Relaxed structures from a DFT study of an ordered monolayer of the sulfonic acid C18H38O3S (R-SO3H → RSO3* + H*, R = octadecyl, H* on a surface anion) on bare α-Al2O3(0001)

They can include metastable forms, forms that only their symmetry keeps from distorting, and reference structures, such as a clean host or a free molecule. Many lattices were held, and may come from another functional. Learned potentials proposed many of the starting structures, and made any amorphous part.

A slab (8 Al, 18 C, 38 H, 15 O and 1 S atoms), relaxed in rev-vdW-DF2 with the first 5 atoms held:
80
Lattice="4.4914 -1.5559 0 -0.8983 4.6676 0 0 0 54" pbc="T T F"
Al 0.001 0 1
O 2.917 -0.966 1.137
O 1.299 1.069 1.137
O 3.871 1.453 1.137
Al 0.899 2.593 2.002
Al 2.696 0.52 2.301
O -0.218 1.623 3.306
O 2.302 2.117 3.289
O 0.622 4.043 3.304
Al -0.895 4.663 4.185
Al 0.899 2.598 4.637
O 1.15 0.977 5.488
O 3.855 1.687 5.506
O 2.221 3.571 5.523
Al 2.722 0.493 6.435
Al 0.049 0.07 6.791
O 1.559 -0.376 7.624
O 4.136 0.074 7.6
O 2.469 2.078 7.847
Al 0.827 2.71 8.296
H 2.748 1.584 8.698
O 0.666 2.688 10.067
O 2.749 0.811 10.172
S 4.014 0.421 10.791
O 4.259 -1 10.904
H -0.614 3.755 12.278
C -0.412 2.684 12.424
H 1.727 2.862 12.539
H 3.227 0.666 12.952
C 0.906 2.439 13.144
H 1.094 1.353 13.221
H 1.538 -0.523 14.45
C 0.883 3.068 14.539
H 3.913 -1.293 14.727
H 0.06 2.625 15.132
C 2.192 2.919 15.309
H 2.444 1.844 15.399
H 2.767 -0.05 16.608
C 2.139 3.547 16.701
H 0.669 0.779 16.907
H 1.319 3.082 17.282
C 4.34 -1.242 17.485
H 3.711 2.356 17.581
H 3.999 0.46 18.776
C 4.272 -0.609 18.873
H 1.903 1.3 19.096
H 3.45 -1.075 19.45
C 1.078 0.832 19.668
H 1.351 -0.236 19.769
H 0.722 2.536 20.952
C 0.994 1.468 21.055
H 3.114 1.822 21.302
H 0.166 1.002 21.622
C 2.283 1.354 21.864
H 2.555 0.285 21.967
H 1.914 3.057 23.145
C 2.185 1.988 23.25
H -0.191 3.9 23.518
H 1.35 1.522 23.808
C 3.465 1.873 24.071
H 3.737 0.804 24.173
H 3.977 -1.097 25.354
C 3.351 2.502 25.458
H 1.87 -0.248 25.76
H 2.511 2.032 26.005
C 0.129 3.944 26.298
H 0.402 2.876 26.402
H 0.621 0.973 27.575
C 0.885 -0.097 27.684
H 2.993 0.249 28.039
H 3.623 2.548 28.209
C 2.133 -0.219 28.555
H 1.498 3.379 28.667
H 1.72 1.484 29.812
C 1.958 0.411 29.936
H 1.077 -0.037 30.429
H -0.417 2.26 30.371
C 3.18 0.26 30.837
H 3.402 -0.803 31.029
H 3.029 0.751 31.812

A slab (24 Al, 36 C, 76 H, 42 O and 2 S atoms), relaxed in rev-vdW-DF2 with the first 15 atoms held:
180
Lattice="1.7966 12.4468 0 -4.4914 1.5559 0 0 0 54" pbc="T T F"
Al -4.49 1.556 1
Al -0.897 4.668 1
Al -1.796 9.335 1
O -1.574 0.59 1.137
O -3.192 2.625 1.137
O -0.621 3.009 1.137
O -2.472 5.258 1.137
O 0.401 5.737 1.137
O -1.519 7.677 1.137
O 1.121 8.369 1.137
O -0.498 10.404 1.137
O -2.417 12.344 1.137
Al -3.592 4.149 2.002
Al 0.001 7.261 2.002
Al -0.897 11.929 2.002
Al -1.796 2.075 2.298
Al -2.696 6.745 2.295
Al 0.901 9.851 2.31
O -0.222 1.612 3.295
O -2.205 3.659 3.289
O -3.891 5.596 3.277
O -1.118 6.3 3.283
O -3.083 8.337 3.294
O -0.278 8.715 3.297
O -2.001 10.959 3.316
O 0.505 11.452 3.324
O -1.17 13.385 3.32
Al -4.487 1.564 4.208
Al -0.913 4.68 4.159
Al -1.787 9.323 4.194
Al -3.611 4.17 4.619
Al 0.009 7.245 4.638
Al -0.881 11.922 4.655
O -2.285 5.141 5.442
O 0.23 5.598 5.449
O -3.456 2.547 5.535
O -0.655 3.18 5.475
O -1.489 7.9 5.531
O -3.186 9.818 5.495
O -0.645 10.267 5.541
O -2.401 12.588 5.505
O -1.383 0.508 5.577
Al -1.906 2.124 6.372
Al 0.973 9.877 6.413
Al -2.689 6.715 6.47
Al -0.887 4.616 6.725
Al -1.822 9.299 6.806
Al -2.692 14 6.891
O -2.028 3.511 7.621
O -3.858 5.778 7.591
O -1.309 6.142 7.577
O -2.193 10.858 7.591
O -2.887 1.103 7.672
O -2.927 8.196 7.659
O 0.64 11.307 7.714
O -0.296 8.746 7.926
O -0.174 1.537 8.087
Al -0.95 11.89 8.218
Al 0.011 6.951 8.309
Al -3.336 4.368 8.426
H -1.022 1.712 8.554
H 0.099 9.294 8.656
O -2.334 4.9 9.992
O -0.116 6.034 9.959
O -1.172 11.744 10.017
O -0.318 3.529 10.094
O 1.078 9.098 10.208
S -0.901 4.83 10.403
S -2.295 11.238 10.939
H 1.382 11.881 10.881
C -2.858 12.751 11.708
H -1.419 7.106 11.866
O -1.717 10.394 11.966
H -2.653 1.022 12.099
C -0.883 5.003 12.173
H 0.696 10.926 12.223
H 0.14 4.687 12.438
H -4.157 2.962 12.51
H -1.58 4.231 12.532
C -1.192 6.417 12.698
C -1.802 13.316 12.652
H 0.861 7.091 12.871
C -4.025 2.189 13.296
H -2.098 6.375 13.324
H -0.602 9.051 13.336
H -1.593 12.571 13.44
C -0.028 6.986 13.52
H -0.521 0.514 13.781
H -1.998 2.691 13.863
H -3.49 4.764 14.107
C -0.367 8.338 14.143
C -3.003 2.667 14.328
H 0.239 6.262 14.317
H -2.815 10.545 14.438
H -1.295 8.244 14.742
H 0.193 10.989 14.777
C -3.321 4.036 14.927
C 0.742 8.91 15.027
H -2.929 1.92 15.142
H -1.27 4.627 15.288
H 0.213 2.428 15.479
C 0.376 10.278 15.608
H -2.737 6.654 15.65
C -2.223 4.562 15.85
H 0.957 8.209 15.858
H -2.088 12.48 16.017
H -0.588 10.2 16.15
H -0.906 0.486 16.292
C -2.544 5.924 16.461
C 1.434 10.852 16.549
H -2.043 3.828 16.661
H -0.494 6.538 16.79
H -3.489 5.856 17.034
H -1.962 8.55 17.148
C 1.06 12.22 17.123
C -1.438 6.465 17.365
H -2.888 11.699 17.384
H -3.203 1.969 17.555
H 0.091 12.14 17.653
H -0.223 2.426 17.817
C -1.773 7.829 17.967
C -4.177 1.9 18.077
H -1.243 5.74 18.181
H 0.268 8.462 18.318
H -2.723 7.757 18.531
C -0.054 1.714 18.649
H -1.227 10.46 18.65
C -0.682 8.382 18.882
H -2.223 13.636 18.912
H -2.515 3.898 19.062
H -1.022 1.641 19.183
H 0.488 4.367 19.335
C -1.04 9.744 19.475
C -3.485 3.836 19.594
H -0.489 7.663 19.702
H 0.989 10.398 19.855
H -1.997 9.663 20.027
H -0.509 12.392 20.146
C -3.837 5.209 20.167
H -3.326 3.125 20.429
C 0.031 10.316 20.403
H -1.8 5.827 20.559
H -0.309 3.59 20.708
H -3.283 7.85 20.874
C -0.344 11.68 20.98
C -2.762 5.762 21.103
H 0.217 9.605 21.233
H 1.678 12.317 21.417
H -1.317 11.601 21.504
H -1.601 1.888 21.622
C -3.102 7.129 21.696
H -2.594 5.041 21.927
C 0.701 12.257 21.934
H -1.069 7.782 22.046
H 0.436 5.506 22.255
H -2.591 9.756 22.447
C -1.47 1.191 22.473
C -2.012 7.679 22.616
H 0.849 11.56 22.782
H -3.944 3.371 22.947
H -2.455 1.136 22.974
H -0.946 3.839 23.08
C -2.375 9.022 23.249
C -0.442 1.773 23.443
H -1.801 6.942 23.417
H -0.338 9.659 23.59
H -3.315 8.915 23.823
C -0.813 3.168 23.949
H -1.812 11.688 23.956
C -1.282 9.582 24.161
H -0.32 1.088 24.306
H -3.28 5.39 24.415
H -1.798 3.124 24.451
C -1.637 10.945 24.753
C 0.223 3.765 24.9
H -1.086 8.859 24.975
H -0.061 4.779 25.226
H -2.556 10.888 25.359
H -0.831 11.331 25.398
H 0.34 3.143 25.803

A slab (16 Al, 18 C, 38 H, 27 O and 1 S atoms), relaxed in rev-vdW-DF2 with the first 10 atoms held:
100
Lattice="2.6948 7.7793 0 -4.4914 1.5559 0 0 0 54" pbc="T T F"
Al -4.49 1.556 1
Al -0.897 4.668 1
O -1.574 0.59 1.137
O -3.192 2.625 1.137
O -0.621 3.009 1.137
O -2.472 5.258 1.137
O 0.401 5.737 1.137
O -1.519 7.677 1.137
Al -3.592 4.149 2.002
Al 0.001 7.261 2.002
Al -1.795 2.073 2.302
Al -2.693 6.744 2.3
O -0.211 1.622 3.296
O -2.19 3.67 3.304
O 0.619 4.045 3.306
O -1.115 6.286 3.295
O 1.398 6.778 3.299
O -0.285 8.716 3.3
Al -0.002 0.002 4.197
Al -0.897 4.67 4.183
Al -3.587 4.14 4.625
Al 0.006 7.272 4.633
O -1.372 0.48 5.493
O -3.362 2.523 5.523
O -0.613 3.203 5.518
O -2.285 5.157 5.528
O 0.191 5.634 5.515
O -1.52 7.868 5.496
Al 1.769 5.219 6.449
Al -1.792 2.035 6.524
Al -0.873 4.634 6.773
Al -1.776 9.298 6.802
O 1.576 6.641 7.648
O -2.947 1.095 7.655
O -0.395 1.486 7.71
O -1.991 3.566 7.701
O 0.661 4.234 7.661
O -1.246 6.207 7.753
Al -3.589 4.117 7.911
Al 0.126 7.316 8.292
H -1.746 6.035 8.628
O 0.005 7.151 10.066
O -2.098 5.9 10.193
H 2.242 7 10.931
S -1.063 6.557 11.013
H -2.599 1.34 11.787
C -1.764 8.014 11.758
O -0.433 5.743 12.021
H -0.042 1.368 12.154
H 1.93 6.087 12.424
C -0.728 8.873 12.48
C -4.054 2.39 12.998
H -2.222 3.549 12.968
H 0.371 3.599 13.295
H -0.288 8.303 13.317
H -0.377 0.592 13.707
C -3.044 3.318 13.673
C 0.816 3.068 14.157
H -1.845 5.776 14.186
H -2.577 2.789 14.528
H 0.69 5.812 14.469
H -0.025 2.838 14.841
C -2.69 5.554 14.865
C 1.157 5.304 15.335
H -1.524 8.051 15.332
H 1.003 8.065 15.628
H -2.245 5.029 15.735
H 0.324 5.074 16.027
C 2.133 6.26 16.022
H -3.909 2.543 16.471
C 1.479 7.559 16.492
H -1.371 2.554 16.781
H -1.89 7.306 16.888
C -0.243 0.746 17.168
H 0.652 7.322 17.189
C -0.902 2.041 17.644
H 0.896 3.245 17.637
H -4.258 1.795 18.031
H -1.044 4.818 17.965
H -1.731 1.798 18.336
C 0.071 2.998 18.332
C -0.58 4.292 18.823
H 1.241 5.457 18.833
H -0.688 7.063 19.144
H 0.547 2.48 19.189
H -1.412 4.049 19.512
C 0.404 5.231 19.521
C -0.222 6.54 20.003
H 1.613 7.685 19.978
H -2.973 1.539 20.289
H 0.858 4.704 20.384
H -1.05 6.317 20.704
C 0.782 7.474 20.679
C -2.519 1.016 21.153
H -0.662 2.163 21.151
H 1.241 6.954 21.542
C -1.5 1.932 21.83
H -0.658 8.587 21.848
H -1.953 2.887 22.141
H -1.074 1.453 22.728
